Computed values

| compound | symmetry | method | calculated energy gap [eV] |
|---|---|---|---|
| trigonal Cd3Mg3S3Te2Se | P31m | DFT-PBE | 1.03 |
| half-Heusler PtTiGe | - | GW (G₀W₀@PBE) | 1.28 |